[r²SCAN+rVV10 with HSE06 band edges] sodium chloride (100) [Fm-3m] grown on KTbS2(10-14) [R-3m] (remark: 4f levels left out): valence-band edge of NaCl above that of KTbS2 = -2.58 eV, conduction-band edge of NaCl above that of KTbS2 = 0.963 eV
[HSE] ordered Cd1.5Zn6.5OS7 (space group P-4m2): calculated minimum direct band gap = 1.45 eV, calculated energy gap including spin-orbit interaction = 1.43 eV
[r²SCAN+rVV10 with HSE06 band edges] scandium fluoride (110) [Pm-3m] grown on CaSnF6(01-12) [R-3]: valence-band edge of ScF3 above that of CaSnF6 = -0.265 eV, conduction-band edge of ScF3 above that of CaSnF6 = 0.557 eV
[r²SCAN+rVV10] P-3m1 La2O3(0001) on P63/mmc MoSe2(0001): work of separation = 0.354 J m⁻², shortest distance across the interface = 3.12 Å, dipole-induced potential shift at the interface = -0.0544 eV
[r²SCAN] AlNTi2 (space group P63/mmc): work of adhesion at the interface with Mg(0001) calculated with the r2SCAN functional = 2.92 J m⁻²
[r²SCAN+rVV10 with HSE06 band edges] F-43m ThNiSn(110) on Pnma Sb2S3(100): valence-band edge of ThNiSn above that of Sb2S3 = 1.24 eV, conduction-band edge of ThNiSn above that of Sb2S3 = -0.314 eV
[r²SCAN+rVV10] potassium chloride (100) [Fm-3m]/actinium oxychloride (001) [P4/nmm]: work of separation = 0.379 J m⁻², shortest distance across the interface = 2.93 Å, dipole-induced potential shift at the interface = -1.34 eV
[r²SCAN] gallium phosphide (110) with an α-FeSi2 overlayer: interfacial energy = 1.87 J m⁻²
[HSE06 with r²SCAN's spin-orbit shift] molybdenum ditelluride/palladium disulfide van der Waals heterostructure: calculated band gap Eg of PdS2 = 2.21 eV, calculated band gap Eg of MoTe2 = 1.37 eV
[r²SCAN+rVV10] magnesium bromide (0001) [P-3m1]/Al5C3N(0001) [P63/mmc]: work of separation = 0.249 J m⁻², shortest distance across the interface = 3.45 Å, dipole-induced potential shift at the interface = -0.184 eV
[r²SCAN+rVV10] indium(101) [I4/mmm]/strontium hafnate (001) [Pnma]: shortest distance across the interface = 2.24 Å, dipole-induced potential shift at the interface = 0.768 eV
[r²SCAN+rVV10] copper germanium telluride (010) [Imm2]/aluminum antimonide (100) [F-43m], lattice match 2: shortest distance across the interface = 2.58 Å, dipole-induced potential shift at the interface = -0.203 eV
[r²SCAN+rVV10] cadmium tin phosphide (110) [I-42d]/cadmium germanium arsenide (110) [I-42d]: work of separation = 1.55 J m⁻², shortest distance across the interface = 2.33 Å, dipole-induced potential shift at the interface = 0.0768 eV
[r²SCAN0] Be2F8Hf (space group P4/nnc): magnetic moment per atom = 0.00 μ_B/atom
[r²SCAN+rVV10] P-3m1 MgCl2(0001) on P21/m ZrS3(001): work of separation = 0.207 J m⁻², shortest distance across the interface = 3.50 Å, dipole-induced potential shift at the interface = 0.0194 eV
[r²SCAN+rVV10] CaAg(010) [Cmcm]/lithium fluoride (100) [Fm-3m]: shortest distance across the interface = 2.52 Å, dipole-induced potential shift at the interface = 1.66 eV
[a dielectric-dependent hybrid+SOC] BiGaO3/sodium antimonate heterojunction (substrate: CaTiO3(001)) (remark: this method failed a lab check: barrier for electrons): conduction-band edge of NaSbO3 above that of BiGaO3 = -1.38 eV
[r²SCAN+rVV10 with HSE06 band edges] zinc tungstate (010) [P2/c] grown on nickel tungstate (010) [P2/c]: valence-band edge of ZnWO4 above that of NiWO4 = -0.736 eV, conduction-band edge of ZnWO4 above that of NiWO4 = -0.275 eV
[r²SCAN] OSc3Zn (space group Pm-3m): formation energy per atom = -1.52 eV per atom
[r²SCAN+rVV10 with HSE06 band edges] zirconia(110) [Fm-3m] grown on yttrium oxide (110) [Ia-3]: valence-band edge of ZrO2 above that of Y2O3 = 0.610 eV, conduction-band edge of ZrO2 above that of Y2O3 = -0.0733 eV
[a dielectric-dependent hybrid+SOC] sodium antimonate/PbZr0.25Ge0.75O3 heterojunction (substrate: CaZr0.5Ge0.5O3(001)) (remark: this method failed a lab check: barrier for electrons): conduction-band edge of PbZr0.25Ge0.75O3 above that of NaSbO3 = 1.33 eV
[HSE06+SOC] germanium/SiGe (Ge fraction 0.375) heterojunction (substrate: Si0.625Ge0.375(001)): conduction-band edge of Si0.625Ge0.375 above that of Ge = -0.313 eV, valence-band edge of Ge above that of Si0.625Ge0.375 = 0.655 eV, calculated band gap Eg of Ge = 0.649 eV, calculated band gap Eg of Si0.625Ge0.375 = 0.990 eV
[r²SCAN+rVV10] 2L-NbOsS4: out-of-plane interlayer stiffness = 74.1 GPa/nm, shear stiffness = 21.2 GPa/nm, vertical gap between the layers' outermost atomic centres = 2.55 Å
[r²SCAN+rVV10] indium antimonide (110) [F-43m]/lead bromide (101) [Pnma], lattice match 2: work of separation = 0.498 J m⁻², shortest distance across the interface = 2.85 Å, dipole-induced potential shift at the interface = 0.0555 eV